First-principles data

## a single Rh adatom on one layer of pseudomorphic Rh on Ru(0001)
RPBE results
remark: the same calculation in r2SCAN+rVV10 missed its lab check on metal adatoms; the added element's arrangement is assumed
adsorption energy relative to the free atom (negative = bound): -3.651 eV